Computed values

- amorphous indium gallium zinc oxide with an atomic ratio of In:Ga:Zn = 10:1:1, O atom (bonded to 3 In and 1 Zn; 2.83 Å from the defect) at interstitial H (charge -1; as H on metal; nearest metals In at 1.8 Å, Zn at 2.7 Å, In at 2.9 Å, In at 3.3 Å and Ga at 3.3 Å): r²SCAN (remark: such values missed their lab check; a learned potential made the glass; the structure isn't a minimum in HSE06; usually not the lowest form at this charge) quadrupole coupling C_Q of ¹⁷O 3.26 MHz, field-gradient asymmetry η 0.47
- NbC in Fm-3m, Pd migration by the vacancy mechanism, on Nb's site, paired with a vacancy of Nb: optB86b-vdW on r²SCAN geometries (remark: the same calculation in r2SCAN missed its lab check) activation energy of diffusion at a fixed vacancy concentration 4.01 eV
- Ti_W substitutional defect at the coincidence-site interface of tetragonal-phase WSi₂(110) and Ta-terminated WC-structured TaN(0001), interfacial solute density of one atom per 0.71 nm², 4:9 surface cells in coincidence at 0.2°, TaN side strained by 3.1% and 2.3%: PBEsol (remark: not checked against measurements; an idealized interface, with no sites tried inside the TaN) segregation energy from a substitutional site in bulk WSi2 (negative if bound) (most stable site) -0.10 eV
- gas-phase ion-pair formation e⁻ + Y(iPr-fmd)3 → Y(iPr-fmd)2⁺ + iPr-fmd⁻ + e⁻, iPr-fmd: N,N'-diisopropylformamidinato: ωB97M-V//ωB97X-D3(BJ) (remark: not checked against measurements) thermochemical threshold energy at 0 K 7.37 eV